DFT results

With r2SCAN+rVV10, we obtain for the band of the rock of CH3 bonded to C (the highest in wavenumber of 5 such; 3 modes per cell) at the reacting site after the step O-H* + Hf(OiPr)4 → O-Hf(OiPr)3* + iPrOH on α-cristobalite SiO2(101) with 4.9 single silanols per nm² (1.6 nm² cell) (remark: such values missed their lab check in r2SCAN+rVV10; the product may have lower forms) a harmonic frequency ω of the band's lowest-frequency mode of 1182 1/cm and a max. harmonic freq. in the band of 1188 1/cm.